First-principles data

InAl7P5As3 (Cm) | DFT-r2SCAN | hole effective mass (harmonic mean over directions): 0.331 m_e
MnReO5 (Pnma) | DFT-r2SCAN | magnetic moment: 0.00 μ_B/atom